DFT results

At the transition-state theory on r2SCAN+rVV10 (no better than guessing on published processes) level, the initial uptake of trichloro(cyclopentadienyl)hafnium with no inhibitor on amorphous MoO₃ surface (4.1 OH nm⁻²) representing the native oxide on Mo relative to the amorphous SiO₂ surface (4.1 OH nm⁻²) (precursor at 10 Pa) (remark: this method missed its lab check on sticking probabilities; first steps on ideal surfaces, not a film's selectivity; one patch of a glass that a learned potential made; the slab has a lower form; this approach missed its lab check on selectivity; uptake on SiO2 may be too low) shows a log10 of the uptake rate on oxidised Mo over that on SiO2 (350 °C) of 0.3.